At the r2SCAN level, NaPaO3 [Pm-3m, #221] shows a formation energy of -3.2 eV/atom. At the r2SCAN level, CaY2BeO5 [Pna21, #33] shows a formation energy of -3.5 eV/atom.